Relaxed structures from a DFT study of O on As's site near the interface of Al2O3 on As-terminated In0.5Ga0.5As(001)

They can include metastable forms and reference structures, such as a clean host or a free molecule. Learned potentials proposed many of the starting structures, and made any amorphous part.

A periodic cell (Al58As55Ga24H4In24O82, charge +1), relaxed in r2SCAN:
247
Lattice="11.849 0 0 0 11.7451 0 -0.5169 -0.4714 31.2563" pbc="T T T"
As 0.964 0.788 0.249
As 7.963 2.082 0.248
As 4.155 4.747 0.223
As 8.138 7.751 0.281
As 10.671 4.862 0.424
H 5.259 5.778 0.402
As 0.688 6.533 0.486
As 3.529 9.397 0.658
As 9.615 9.718 0.652
In -0.008 2.803 1.601
In 5.846 8.754 1.594
Ga 2.693 11.512 1.6
In 5.756 2.988 1.674
Ga 8.549 0.028 1.759
Ga 2.642 5.772 1.903
Ga 9.034 5.964 1.888
In 11.709 8.63 1.884
As 4.148 1.349 3.017
As 10.114 1.408 3.129
As 7.417 4.442 3.131
As 4.204 7.232 3.208
As 1.428 4.214 3.338
As 1.418 10.165 3.286
As 7.332 10.184 3.27
As 10.168 7.314 3.543
In 5.72 -0.034 4.625
Ga 2.905 2.815 4.633
Ga 8.725 2.859 4.588
In 5.751 5.758 4.7
Ga 2.799 8.678 4.668
In 11.595 11.602 4.665
In 11.741 5.73 4.87
Ga 8.74 8.766 4.866
As 1.406 1.395 6.053
As 7.377 1.376 6.1
As 4.175 10.159 6.133
As 4.208 4.24 6.178
As 10.044 4.248 6.191
As 7.302 7.253 6.206
As 1.49 7.289 6.269
As 10.172 10.18 6.335
Ga 3.065 0.195 7.306
Ga 8.716 -0.082 7.622
In 5.83 2.818 7.639
In 11.675 2.79 7.644
Ga 2.826 5.725 7.614
Ga 8.688 5.764 7.625
In 5.723 8.705 7.709
In -0.04 8.712 7.903
As 10.168 1.225 9.103
As 4.186 1.337 9.114
As 1.411 4.295 9.069
As 7.354 4.306 9.141
As 10.051 7.196 9.14
As 4.027 7.266 9.1
As 7.361 10.183 9.098
O 1.1 9.702 9.502
Ga 8.749 2.746 10.525
Ga 2.744 2.809 10.514
Ga 2.446 8.696 10.464
In -0.066 11.314 10.493
In 11.587 5.652 10.59
In 5.631 5.761 10.573
Ga 8.667 8.672 10.585
In 5.739 11.55 10.616
As 1.386 1.274 11.895
As 4.047 10.015 11.889
As 7.342 1.372 12.005
As 4.102 4.21 12.045
As 1.302 7.136 12.026
As 7.265 7.197 12.009
As 10.069 10.101 12.047
As 10.044 4.146 12.062
Ga 2.787 -0.183 13.295
Ga 8.618 5.667 13.402
Ga 8.744 -0.045 13.466
Ga 2.649 5.636 13.472
In 5.652 8.616 13.537
In -0.184 2.682 13.551
In 5.779 2.814 13.554
In 11.615 8.601 13.556
As 4.121 1.219 14.776
As 1.399 10.231 14.8
As 7.36 10.233 14.828
As 3.965 7.084 14.919
As 9.916 7.085 14.878
As 10.103 1.293 15.138
As 1.353 4.181 15.087
As 7.292 4.386 15.056
Ga 8.719 8.745 16.284
Ga 2.817 8.84 16.256
In 5.612 -0.23 16.357
Ga 2.761 2.494 16.398
Ga 8.682 2.899 16.467
In 11.502 5.728 16.459
In 5.492 5.705 16.568
In -0.11 11.474 16.622
As 0.719 7.933 17.466
As 6.551 7.955 17.503
H 8.409 0.292 17.735
As 4.536 3.502 17.73
As 2.104 0.554 17.776
As 7.304 1.332 17.766
As 4.631 9.58 17.84
As 10.594 9.421 17.89
As 9.975 4.481 18.239
H 1.035 7.644 18.92
Al 3.006 3.953 19.435
O 9.622 -0.248 19.732
O 1.404 4.667 19.746
O 6.874 5.899 19.814
Al -0.165 3.746 19.859
Al 6.916 7.848 19.901
O 0.002 1.961 19.96
Al 8.628 5.708 19.965
Al 1.575 1.055 20.075
Al 7.465 1.744 20.199
O 6.941 9.624 20.168
O 4.54 0.351 20.305
O 8.772 7.485 20.392
Al 10.407 1.049 20.495
O 9.136 2.332 20.515
O 3.822 5.165 20.548
Al 8.346 10.666 20.506
O 2.751 2.492 20.627
Al 5.648 10.832 20.648
O 6.093 2.795 20.703
Al 4.497 1.96 20.767
Al 5.473 5.754 20.872
O 7.148 0.167 20.965
Al 2.131 5.846 21.036
O 5.455 7.522 21.081
O 1.154 -0.118 21.282
O 2.638 7.521 21.411
O 11.146 3.871 21.584
O 8.74 4.96 21.594
O 0.388 6.396 21.597
Al 9.854 8.242 21.652
O -0.298 8.897 21.846
O 9.135 9.867 21.873
Al 9.339 3.326 22.009
Al 4.146 8.323 22.013
O 4.746 10.04 22.022
O 10.506 0.74 22.274
O 6.24 5.135 22.399
Al 1.086 7.854 22.397
Al 0.664 10.405 22.371
O 4.411 2.658 22.497
Al 6.179 3.335 22.458
O 1.987 4.765 22.495
O 7.796 2.555 22.636
Al 0.185 4.995 22.625
Al 2.716 3.207 22.76
Al 7.928 5.904 22.914
O 9.298 7.161 22.982
O 1.942 9.397 23.041
Al 9.744 10.847 23.215
Al 11.414 1.842 23.339
O 1.245 2.418 23.314
Al 4.801 10.977 23.587
O 5.898 0.748 23.744
O 10.102 3 23.669
O 4.112 7.721 23.719
O 11.422 10.737 23.82
O 8.483 0.023 24.009
Al 7.483 1.48 24.007
O 3.542 0.516 24.121
O 1.242 7.291 24.098
O 7.101 7.068 24.219
O 6.119 3.156 24.309
O -0.399 5.168 24.316
Al 4.645 1.942 24.435
O 8.318 4.858 24.378
O 6.144 10.01 24.376
O 9.069 9.439 24.525
O 3.23 3.303 24.618
Al 8.823 7.717 24.617
Al 2.591 8.564 24.568
Al 5.408 7.19 24.783
Al 9.962 4.295 24.893
O 3.775 9.968 24.857
O -0.04 1.407 25.028
Al 7.728 10.449 24.964
Al 6.689 4.627 25.107
Al 1.526 2.393 25.216
O 5.13 5.484 25.267
Al 0.832 6.063 25.329
Al -0.125 -0.288 25.402
Al 3.027 -0.296 25.676
O 7.911 1.666 25.803
Al 3.62 4.618 25.808
O 2.497 5.905 25.946
O 9.582 6.968 25.958
Al 5.33 9.85 25.997
O 1.361 10.745 25.951
O 0.99 3.701 26.239
O 2.464 1.307 26.284
O 4.952 1.969 26.262
O 5.345 8.09 26.32
O 2.244 8.439 26.33
O 9.871 3.456 26.443
O 10.323 0.024 26.487
Al 9.546 1.661 26.59
O 7.123 10.26 26.602
Al 6.57 2.325 26.761
O 6.831 4.09 26.755
O 0.314 6.691 26.92
O 4.425 11.114 26.884
Al 10.606 7.541 27.238
O 11.162 9.24 27.274
Al 1.152 9.554 27.355
Al 3.514 2.036 27.533
O 3.53 3.855 27.451
Al 2.169 6.983 27.477
Al 1.114 3.657 27.98
Al 10.634 10.813 27.996
Al 5.229 7.617 28.053
Al 9.705 3.706 28.289
O 3.854 6.527 28.256
Al 7.697 10.022 28.268
O 9.394 1.928 28.365
O 6.914 2.024 28.43
Al 6.77 4.837 28.353
O 6.607 6.573 28.437
O 8.401 8.466 28.393
O 0.471 11.123 28.398
O 1.863 2.132 28.617
Al 4.763 11.22 28.648
O 11.362 4.107 28.686
O 1.703 5.285 28.709
O 1.793 8.44 28.675
O 9.062 11.111 28.734
O 8.478 4.903 28.77
O 10.348 6.758 28.834
O 4.723 9.157 28.787
O 4.463 1.339 28.904
Al 3.633 4.89 28.975
O 6.558 11.181 29.02
Al 8.45 6.855 29.096
Al 8.019 0.809 29.203
O 5.434 4.093 29.226
O 2.985 11.037 29.188
Al 1.565 0.463 29.35
Al -0.068 5.741 29.329
Al 3.081 9.275 29.59
Al 5.683 2.35 29.697
H 9.519 9.446 30.479

A periodic cell (Al58As55Ga24H4In24O82, net moment 1 μB), relaxed in r2SCAN:
247
Lattice="11.849 0 0 0 11.7451 0 -0.5169 -0.4714 31.2563" pbc="T T T"
As 0.93 0.79 0.241
As 7.914 2.084 0.247
As 4.121 4.727 0.217
As 8.098 7.757 0.276
As 10.644 4.871 0.413
H 5.231 5.75 0.408
As 0.665 6.538 0.502
As 3.464 9.379 0.65
As 9.56 9.728 0.675
In 11.801 2.807 1.598
In 5.781 8.744 1.591
Ga 2.634 11.493 1.619
In 5.703 2.963 1.705
Ga 8.471 0.027 1.784
Ga 2.612 5.748 1.917
Ga 8.998 5.964 1.878
In 11.678 8.647 1.891
As 4.083 1.327 3.036
As 10.051 1.425 3.106
As 7.371 4.446 3.124
As 4.176 7.212 3.21
As 1.393 4.192 3.349
As 1.379 10.16 3.321
As 7.206 10.204 3.277
As 10.122 7.325 3.528
Ga 8.666 2.862 4.589
In 5.574 -0.067 4.721
Ga 2.834 2.766 4.682
In 5.714 5.742 4.724
Ga 2.802 8.664 4.694
In 11.549 11.662 4.655
Ga 8.648 8.779 4.807
In 11.712 5.745 4.854
As 1.371 1.351 6.096
As 7.298 1.378 6.091
As 4.159 4.221 6.185
As 10.003 4.277 6.162
As 7.268 7.267 6.197
As 4.011 10.171 6.243
As 10.056 10.213 6.228
As 1.472 7.279 6.266
Ga 8.657 -0.068 7.597
In 11.644 2.817 7.588
Ga 2.796 5.706 7.64
Ga 8.697 5.81 7.619
In 5.717 2.745 7.672
In 5.678 8.726 7.686
In -0.015 8.921 7.728
Ga 2.47 11.546 7.672
O 1.095 10.599 8.613
As 4.055 1.217 9.083
As 10.085 1.31 9.05
As 1.411 4.253 9.08
As 7.349 4.275 9.093
As 4.128 7.163 9.107
As 10.148 7.29 9.074
As 7.343 10.182 9.091
In -0.022 11.498 10.278
Ga 2.796 2.773 10.526
Ga 8.737 2.783 10.516
Ga 8.727 8.699 10.545
In 5.721 5.708 10.59
In 11.63 5.695 10.55
Ga 2.715 8.51 10.625
In 5.723 11.576 10.597
As 1.413 1.268 11.903
As 10.21 10.144 11.923
As 7.379 1.356 11.995
As 10.089 4.169 12.033
As 7.343 7.201 11.992
As 4.178 9.984 11.987
As 4.15 4.19 12.056
As 1.378 7.051 12.09
Ga 2.817 11.532 13.293
Ga 8.835 -0.067 13.404
Ga 8.678 5.674 13.396
In -0.149 2.692 13.536
Ga 2.695 5.554 13.536
In -0.17 8.616 13.497
In 5.824 2.79 13.551
In 5.776 8.588 13.592
As 4.156 1.201 14.778
As 1.444 10.21 14.81
As 7.484 10.224 14.836
As 4.029 7.055 14.93
As 9.989 7.103 14.86
As 7.337 4.382 15.047
As 10.148 1.286 15.121
As 1.391 4.124 15.145
Ga 8.812 8.737 16.308
Ga 2.876 8.816 16.253
In 5.685 11.494 16.315
Ga 2.799 2.436 16.431
Ga 8.721 2.89 16.446
In 11.547 5.728 16.455
In 5.546 5.681 16.585
In -0.069 11.465 16.615
As 0.783 7.918 17.481
As 6.611 7.948 17.501
H 8.448 0.299 17.738
As 2.14 0.509 17.811
As 7.338 1.333 17.752
As 4.562 3.474 17.769
As 4.693 9.582 17.828
As 10.67 9.409 17.923
As 9.989 4.497 18.237
H 1.108 7.616 18.931
Al 3.009 3.96 19.436
O 9.631 -0.251 19.736
O 1.408 4.672 19.746
O 6.884 5.899 19.823
Al -0.164 3.752 19.856
Al 6.927 7.85 19.901
O 0.007 1.964 19.957
Al 8.64 5.711 19.967
Al 1.58 1.056 20.086
Al 7.476 1.747 20.18
O 6.95 9.624 20.178
O 4.544 0.367 20.31
O 8.78 7.487 20.398
Al 10.414 1.051 20.495
O 9.143 2.333 20.518
O 3.825 5.175 20.549
Al 8.349 10.671 20.509
O 2.745 2.504 20.65
Al 5.648 10.837 20.631
Al 4.511 1.986 20.736
O 6.118 2.806 20.701
Al 5.48 5.757 20.873
O 7.151 0.173 20.952
Al 2.134 5.854 21.034
O 5.461 7.525 21.081
O 1.147 -0.105 21.3
O 2.641 7.53 21.408
O 11.152 3.872 21.584
O 8.748 4.963 21.599
O 0.391 6.401 21.596
Al 9.856 8.248 21.656
O -0.298 8.902 21.848
O 9.136 9.873 21.879
Al 9.344 3.327 22.012
Al 4.152 8.328 22.009
O 4.746 10.047 22.014
O 10.505 0.743 22.277
O 6.246 5.139 22.402
Al 1.089 7.861 22.391
Al 0.658 10.411 22.379
O 4.423 2.669 22.485
Al 6.188 3.337 22.456
O 1.994 4.772 22.491
O 7.805 2.561 22.648
Al 0.192 4.996 22.623
Al 2.719 3.203 22.727
Al 7.932 5.906 22.916
O 9.296 7.168 22.987
O 1.941 9.406 23.039
Al 9.74 10.856 23.219
Al 11.42 1.848 23.334
O 1.245 2.432 23.302
Al 4.799 10.986 23.579
O 5.897 0.754 23.745
O 10.11 3.005 23.672
O 4.113 7.729 23.716
O 11.414 10.735 23.827
O 8.479 0.03 24.014
Al 7.479 1.488 24.015
O 3.539 0.524 24.114
O 1.244 7.299 24.089
O 7.098 7.069 24.223
O 6.12 3.16 24.309
O -0.4 5.176 24.311
Al 4.641 1.951 24.429
O 8.32 4.862 24.383
O 6.14 10.015 24.371
O 9.062 9.445 24.528
O 3.23 3.306 24.608
Al 8.817 7.723 24.621
Al 2.59 8.572 24.564
Al 5.404 7.193 24.783
Al 9.965 4.298 24.897
O 3.772 9.977 24.851
O -0.025 1.406 25.014
Al 7.721 10.454 24.963
Al 6.686 4.633 25.107
Al 1.531 2.401 25.204
O 5.124 5.488 25.264
Al 0.828 6.077 25.32
Al -0.127 -0.28 25.405
Al 3.024 -0.288 25.671
O 7.9 1.669 25.811
Al 3.612 4.62 25.803
O 2.489 5.907 25.939
O 1.36 10.749 25.946
O 9.575 6.973 25.961
Al 5.324 9.856 25.992
O 0.984 3.7 26.232
O 2.461 1.313 26.279
O 4.944 1.977 26.258
O 5.335 8.096 26.317
O 2.242 8.443 26.324
O 9.864 3.46 26.448
O 10.322 0.042 26.489
Al 9.529 1.669 26.605
O 7.115 10.263 26.599
Al 6.558 2.333 26.766
O 6.823 4.097 26.756
O 0.306 6.707 26.902
O 4.418 11.118 26.88
Al 10.599 7.547 27.241
O 11.152 9.249 27.269
Al 1.146 9.559 27.348
O 3.517 3.862 27.448
Al 3.502 2.043 27.533
Al 2.153 6.985 27.476
Al 1.103 3.665 27.974
Al 10.627 10.822 27.998
Al 5.212 7.623 28.052
Al 9.693 3.714 28.301
O 3.841 6.53 28.252
Al 7.69 10.025 28.266
O 9.378 1.938 28.375
O 6.898 2.029 28.433
Al 6.757 4.848 28.353
O 6.594 6.584 28.43
O 8.402 8.472 28.387
O 0.466 11.13 28.39
O 1.851 2.138 28.612
Al 4.75 11.224 28.648
O 11.354 4.109 28.685
O 1.686 5.296 28.702
O 1.779 8.446 28.666
O 9.05 11.121 28.726
O 8.466 4.915 28.767
O 10.345 6.761 28.835
O 4.705 9.162 28.786
O 4.451 1.344 28.899
Al 3.62 4.894 28.978
O 6.545 11.179 29.016
Al 8.442 6.864 29.103
Al 7.998 0.813 29.215
O 5.421 4.103 29.222
O 2.974 11.043 29.188
Al 1.553 0.469 29.356
Al -0.085 5.736 29.356
Al 3.062 9.28 29.593
Al 5.666 2.358 29.706
H 9.444 9.495 30.501

A periodic cell (Al58As55Ga24H4In24O82, charge +1), relaxed in r2SCAN:
247
Lattice="11.849 0 0 0 11.7451 0 -0.5169 -0.4714 31.2563" pbc="T T T"
As 0.922 0.786 0.24
As 4.114 4.729 0.221
As 7.909 2.081 0.251
As 8.09 7.756 0.275
As 10.632 4.871 0.414
H 5.221 5.754 0.418
As 0.655 6.532 0.499
As 3.455 9.376 0.648
As 9.549 9.729 0.675
In 11.794 2.807 1.586
In 5.777 8.744 1.574
Ga 2.629 11.492 1.61
In 5.696 2.965 1.694
Ga 8.459 0.028 1.776
Ga 2.6 5.743 1.915
Ga 8.99 5.967 1.877
In 11.674 8.648 1.872
As 4.071 1.333 3.032
As 10.04 1.431 3.096
As 7.361 4.448 3.12
As 4.166 7.213 3.2
As 1.374 10.156 3.312
As 7.189 10.207 3.272
As 1.38 4.187 3.352
As 10.118 7.336 3.52
Ga 8.655 2.868 4.574
In 11.547 11.67 4.625
In 5.557 -0.062 4.709
Ga 2.822 2.761 4.681
In 5.7 5.743 4.707
Ga 2.797 8.662 4.681
In 11.703 5.753 4.838
Ga 8.632 8.783 4.783
As 1.362 1.332 6.103
As 7.281 1.386 6.078
As 9.992 4.287 6.147
As 4.145 4.23 6.181
As 7.257 7.27 6.182
As 3.991 10.173 6.242
As 10.033 10.238 6.197
As 1.462 7.289 6.265
Ga 8.645 -0.049 7.574
In 11.634 2.824 7.556
Ga 2.758 5.69 7.628
Ga 8.693 5.823 7.597
In 5.697 2.745 7.655
In 5.699 8.766 7.656
In -0.061 8.936 7.674
Ga 2.442 11.519 7.689
O 1.088 10.546 8.663
As 10.065 1.337 9.024
As 4.041 1.209 9.077
As 1.407 4.232 9.072
As 7.348 4.274 9.067
As 4.163 7.148 9.064
As 10.145 7.302 9.06
As 7.361 10.188 9.08
In -0.06 11.535 10.259
Ga 2.803 2.768 10.526
Ga 8.734 2.802 10.509
In 11.622 5.681 10.502
Ga 8.729 8.699 10.54
In 5.755 -0.14 10.557
In 5.755 5.686 10.591
Ga 3.071 8.239 10.9
As 1.407 1.268 11.889
As 10.209 10.15 11.906
As 7.384 1.373 11.99
As 4.154 4.191 12.049
As 10.094 4.183 12.022
As 7.349 7.207 11.991
As 4.229 10.032 12.014
As 1.346 7.046 12.085
Ga 2.79 -0.199 13.307
Ga 8.844 -0.05 13.395
Ga 8.686 5.678 13.393
In -0.155 2.696 13.525
Ga 2.714 5.557 13.539
In -0.178 8.652 13.508
In 5.834 2.803 13.556
In 5.817 8.586 13.63
As 4.161 1.209 14.761
As 9.996 7.112 14.849
As 1.443 10.218 14.814
As 7.495 10.255 14.84
As 4.035 7.068 14.921
As 7.346 4.394 15.043
As 10.145 1.3 15.117
As 1.381 4.143 15.118
In 5.681 -0.228 16.327
Ga 8.816 8.747 16.302
Ga 2.881 8.825 16.251
Ga 2.808 2.463 16.409
Ga 8.721 2.903 16.458
In 11.545 5.74 16.459
In 5.55 5.693 16.579
In -0.076 11.484 16.615
As 0.788 7.927 17.473
As 6.619 7.955 17.491
H 8.445 0.311 17.741
As 4.567 3.5 17.735
As 2.14 0.527 17.777
As 7.335 1.347 17.761
As 4.695 9.585 17.812
As 10.673 9.42 17.913
As 9.995 4.497 18.23
H 1.113 7.634 18.924
Al 3.019 3.954 19.426
O 9.636 -0.25 19.725
O 1.416 4.669 19.737
O 6.884 5.902 19.811
O 0.009 1.963 19.942
Al -0.154 3.749 19.855
Al 6.93 7.852 19.898
Al 8.639 5.713 19.964
Al 1.583 1.056 20.064
Al 7.47 1.752 20.201
O 6.953 9.628 20.167
O 4.555 0.351 20.304
O 8.783 7.489 20.389
Al 10.417 1.053 20.49
O 9.143 2.337 20.51
O 3.83 5.17 20.54
Al 8.358 10.671 20.502
O 2.759 2.485 20.586
O 6.094 2.795 20.703
Al 5.664 10.836 20.654
Al 4.496 1.96 20.764
Al 5.48 5.758 20.866
O 7.162 0.171 20.962
Al 2.138 5.848 21.028
O 5.462 7.528 21.071
O 1.152 -0.11 21.276
O 2.645 7.525 21.401
O 11.155 3.871 21.579
O 8.747 4.964 21.593
O 0.393 6.399 21.587
Al 9.859 8.245 21.653
O -0.294 8.901 21.836
O 9.14 9.871 21.871
Al 9.343 3.328 22.008
Al 4.153 8.325 22.008
O 4.753 10.043 22.02
O 10.509 0.749 22.27
O 6.242 5.139 22.393
Al 1.092 7.86 22.382
Al 0.663 10.412 22.365
O 4.401 2.668 22.491
Al 6.176 3.338 22.456
O 1.994 4.776 22.492
O 7.797 2.561 22.634
Al 0.189 5 22.621
Al 2.722 3.229 22.798
Al 7.929 5.905 22.914
O 9.296 7.166 22.981
O 1.946 9.405 23.028
Al 9.741 10.85 23.216
Al 11.417 1.85 23.335
O 1.246 2.434 23.319
Al 4.798 10.983 23.585
O 5.896 0.756 23.733
O 10.105 3.008 23.668
O 4.112 7.725 23.714
O 11.418 10.735 23.815
O 8.481 0.03 24.008
Al 7.481 1.486 24.006
O 3.54 0.521 24.122
O 1.241 7.302 24.083
O 7.097 7.072 24.216
O 6.114 3.16 24.305
O -0.4 5.176 24.311
Al 4.645 1.943 24.439
O 8.314 4.86 24.38
O 6.142 10.02 24.377
O 9.064 9.445 24.522
O 3.231 3.31 24.627
Al 8.816 7.723 24.616
Al 2.588 8.572 24.56
Al 5.405 7.194 24.783
Al 9.961 4.301 24.895
O 3.772 9.973 24.852
O -0.041 1.401 25.017
Al 7.726 10.457 24.965
Al 6.684 4.629 25.109
Al 1.514 2.389 25.225
O 5.125 5.489 25.268
Al 0.822 6.088 25.318
Al -0.134 -0.29 25.4
Al 3.022 -0.295 25.675
O 7.9 1.667 25.804
Al 3.615 4.626 25.817
O 2.48 5.902 25.94
O 1.355 10.745 25.942
O 9.573 6.971 25.956
Al 5.327 9.854 25.996
O 0.973 3.688 26.248
O 2.458 1.305 26.286
O 4.946 1.97 26.262
O 5.337 8.095 26.319
O 2.238 8.439 26.32
O 9.86 3.459 26.444
O 10.315 0.031 26.485
Al 9.531 1.665 26.597
O 7.119 10.263 26.601
Al 6.56 2.326 26.767
O 6.819 4.091 26.757
O 0.301 6.705 26.906
O 4.416 11.112 26.885
Al 10.592 7.546 27.241
O 11.148 9.246 27.267
Al 1.141 9.554 27.345
Al 3.501 2.039 27.538
O 3.52 3.858 27.454
Al 2.151 6.983 27.474
Al 1.095 3.657 27.986
Al 10.625 10.819 27.997
Al 5.211 7.619 28.052
O 3.838 6.526 28.25
Al 9.689 3.71 28.294
Al 7.69 10.022 28.268
O 9.377 1.933 28.369
O 6.899 2.026 28.435
Al 6.753 4.842 28.355
O 6.592 6.578 28.432
O 8.399 8.467 28.388
O 0.464 11.126 28.39
O 1.851 2.134 28.621
O 11.346 4.106 28.693
O 1.683 5.29 28.707
O 1.777 8.442 28.664
O 9.051 11.116 28.732
Al 4.75 11.22 28.651
O 8.462 4.91 28.768
O 10.339 6.759 28.834
O 4.704 9.157 28.791
O 4.451 1.339 28.902
Al 3.616 4.892 28.98
O 6.546 11.177 29.019
Al 8.436 6.858 29.097
Al 8 0.809 29.211
O 5.418 4.099 29.231
O 2.974 11.04 29.193
Al -0.086 5.738 29.346
Al 1.551 0.464 29.354
Al 3.059 9.276 29.589
Al 5.665 2.353 29.703
H 9.419 9.505 30.5

A periodic cell (Al58As55Ga24H4In24O82, charge -1), relaxed in r2SCAN:
247
Lattice="11.849 0 0 0 11.7451 0 -0.5169 -0.4714 31.2563" pbc="T T T"
As 0.937 0.783 0.241
As 7.922 2.082 0.248
As 4.136 4.753 0.223
As 8.101 7.763 0.28
As 10.656 4.874 0.422
H 5.259 5.762 0.403
As 0.668 6.56 0.508
As 3.496 9.389 0.654
As 9.563 9.73 0.693
In 11.804 2.796 1.611
In 5.8 8.758 1.649
Ga 2.643 11.493 1.631
In 5.708 2.96 1.717
Ga 8.484 0.024 1.827
Ga 2.626 5.791 1.919
Ga 9 5.968 1.883
In 11.677 8.654 1.926
As 4.104 1.313 3.04
As 10.081 1.4 3.144
As 7.382 4.441 3.129
As 4.174 7.244 3.247
As 1.416 4.206 3.315
As 1.39 10.167 3.339
As 7.24 10.204 3.343
As 10.123 7.317 3.547
Ga 8.675 2.843 4.603
Ga 2.85 2.784 4.653
In 5.728 5.757 4.727
In 11.588 11.645 4.736
In 11.709 5.704 4.843
Ga 2.809 8.71 4.762
In 5.556 11.657 4.779
Ga 8.709 8.779 4.897
As 7.341 1.338 6.101
As 1.392 1.432 6.08
As 4.198 4.199 6.166
As 9.976 4.28 6.172
As 1.488 7.208 6.245
As 7.246 7.285 6.227
As 3.927 10.261 6.342
As 10.176 10.154 6.362
Ga 8.715 -0.084 7.648
In 11.606 2.808 7.603
Ga 2.812 5.652 7.625
Ga 8.633 5.773 7.638
In 5.788 2.758 7.658
In 5.629 8.764 7.693
Ga 2.382 0.007 7.853
In -0.026 8.583 7.898
As 10.169 1.23 9.113
As 4.143 1.324 9.093
As 1.41 4.229 9.087
As 7.348 4.259 9.12
As 4.084 7.158 9.091
As 10.022 7.153 9.145
As 7.344 10.166 9.1
O 1.115 9.265 9.586
In 0.445 11.375 9.925
Ga 8.748 2.716 10.504
Ga 2.513 8.442 10.521
Ga 2.818 2.783 10.565
In 11.6 5.62 10.578
In 5.706 5.728 10.577
Ga 8.757 8.739 10.596
In 5.696 11.559 10.581
As 10.321 10.261 11.792
As 1.398 1.245 11.874
As 4.057 9.952 11.878
As 7.356 1.325 11.993
As 7.329 7.213 11.99
As 10.047 4.117 12.056
As 4.151 4.223 12.081
As 1.313 7.014 12.119
Ga 8.861 -0.116 13.329
Ga 2.795 11.531 13.262
Ga 8.652 5.67 13.386
In 11.612 8.665 13.433
In -0.157 2.647 13.516
In 5.815 2.781 13.537
Ga 2.676 5.568 13.546
In 5.689 8.599 13.512
As 4.146 1.186 14.762
As 9.974 7.106 14.832
As 1.429 10.197 14.791
As 7.45 10.207 14.766
As 4.006 7.067 14.942
As 7.325 4.371 15.045
As 10.129 1.253 15.103
As 1.373 4.108 15.126
Ga 8.774 8.731 16.259
Ga 2.852 8.826 16.261
In 5.691 11.482 16.28
Ga 2.792 2.429 16.413
Ga 8.72 2.868 16.417
In 11.534 5.729 16.424
In 5.542 5.684 16.57
In -0.078 11.454 16.591
As 0.75 7.921 17.475
As 6.598 7.951 17.498
H 8.447 0.285 17.73
As 7.338 1.321 17.736
As 2.123 0.51 17.806
As 4.553 3.469 17.767
As 4.691 9.598 17.831
As 10.628 9.408 17.891
As 9.986 4.498 18.229
H 1.052 7.607 18.929
Al 3.002 3.962 19.43
O 9.627 -0.248 19.742
O 1.404 4.676 19.746
Al -0.171 3.757 19.849
O 6.885 5.897 19.821
Al 6.928 7.847 19.892
O 0.003 1.969 19.962
Al 8.643 5.708 19.96
Al 1.576 1.058 20.082
Al 7.475 1.743 20.158
O 6.949 9.618 20.181
O 4.529 0.373 20.317
O 8.779 7.484 20.398
Al 10.411 1.054 20.494
O 9.137 2.333 20.518
O 3.823 5.176 20.546
Al 8.343 10.67 20.506
Al 5.632 10.832 20.601
Al 4.512 1.998 20.719
O 2.737 2.512 20.662
O 6.126 2.807 20.695
O 7.138 0.172 20.934
Al 5.48 5.754 20.868
Al 2.132 5.856 21.031
O 5.46 7.521 21.078
O 1.143 -0.102 21.3
O 2.639 7.532 21.406
O 11.149 3.873 21.582
O 8.748 4.963 21.597
O 0.389 6.403 21.596
Al 9.852 8.25 21.652
O -0.3 8.905 21.847
O 9.133 9.876 21.878
Al 9.341 3.328 22.009
Al 4.154 8.327 22.003
O 4.743 10.046 22.004
O 10.502 0.746 22.278
O 6.245 5.139 22.399
Al 1.087 7.863 22.389
Al 0.655 10.413 22.378
O 4.428 2.673 22.477
Al 6.191 3.335 22.45
O 1.993 4.773 22.489
Al 0.191 4.996 22.62
O 7.807 2.563 22.653
Al 2.717 3.199 22.702
Al 7.931 5.907 22.911
O 9.296 7.17 22.984
O 1.937 9.408 23.038
Al 9.74 10.861 23.214
Al 11.421 1.851 23.331
O 1.246 2.434 23.296
Al 4.8 10.988 23.568
O 5.897 0.756 23.746
O 10.111 3.008 23.671
O 4.112 7.73 23.712
O 11.412 10.738 23.826
O 8.477 0.032 24.013
Al 7.478 1.49 24.017
O 3.538 0.526 24.107
O 1.246 7.3 24.086
O 7.098 7.072 24.218
O 6.12 3.161 24.306
O -0.4 5.179 24.308
Al 4.64 1.955 24.424
O 8.319 4.865 24.38
O 6.139 10.015 24.364
O 9.061 9.446 24.526
O 3.23 3.308 24.601
Al 8.817 7.723 24.618
Al 2.59 8.574 24.562
Al 5.403 7.194 24.779
O 3.772 9.979 24.845
Al 9.965 4.301 24.895
O -0.02 1.409 25.01
Al 7.72 10.454 24.957
Al 6.687 4.632 25.104
Al 1.537 2.406 25.196
O 5.125 5.488 25.261
Al 0.831 6.077 25.316
Al -0.125 -0.276 25.404
Al 3.026 -0.284 25.666
O 7.899 1.671 25.811
Al 3.611 4.62 25.8
O 2.492 5.911 25.935
O 1.363 10.752 25.941
O 9.576 6.975 25.957
Al 5.323 9.857 25.987
O 0.987 3.706 26.225
O 2.464 1.317 26.274
O 4.943 1.984 26.255
O 5.335 8.098 26.312
O 2.245 8.446 26.322
O 9.864 3.462 26.446
O 10.324 0.046 26.485
Al 9.528 1.672 26.606
O 7.114 10.262 26.594
Al 6.557 2.335 26.769
O 6.825 4.099 26.753
O 0.308 6.713 26.891
O 4.421 11.123 26.873
Al 10.601 7.547 27.239
O 11.154 9.251 27.266
Al 1.15 9.563 27.349
O 3.513 3.866 27.447
Al 3.502 2.046 27.534
Al 2.151 6.985 27.477
Al 1.108 3.673 27.969
Al 5.213 7.626 28.049
Al 10.628 10.824 27.995
O 3.842 6.533 28.247
Al 9.695 3.715 28.304
Al 7.691 10.026 28.262
O 9.382 1.94 28.375
O 6.901 2.027 28.432
Al 6.76 4.852 28.351
O 6.595 6.588 28.427
O 8.404 8.473 28.382
O 0.467 11.134 28.383
O 1.851 2.142 28.606
Al 4.751 11.226 28.643
O 11.357 4.11 28.68
O 1.684 5.305 28.698
O 1.783 8.451 28.666
O 9.05 11.123 28.72
O 8.468 4.917 28.765
O 10.346 6.761 28.831
O 4.705 9.166 28.776
O 4.455 1.347 28.897
Al 3.622 4.9 28.982
O 6.545 11.178 29.01
Al 8.444 6.871 29.112
Al 7.999 0.813 29.221
O 5.424 4.102 29.214
O 2.974 11.046 29.176
Al 1.552 0.472 29.357
Al -0.091 5.733 29.373
Al 3.067 9.285 29.596
Al 5.671 2.36 29.712
H 9.453 9.508 30.522
